InLiTeSe [#9] was studied in r²SCAN+rVV10, where its enthalpy of formation equals -0.9 eV per atom.

Within DFT (r2SCAN), Ga3NiSr [#63] is found to have an unscreened Drude plasma energy of 4.03 eV, a smallest eigenvalue of the unscreened plasma frequency tensor of 3.74 eV, a lowest plasmon excitation energy of 12.75 eV, a −Re(ε)/Im(ε) at a wavelength of 633 nm of 0.39, an opaque-surface solar absorptance α_sol of 38 % and a fraction of daylight transmitted by a 10-nm-thick film of 29 %.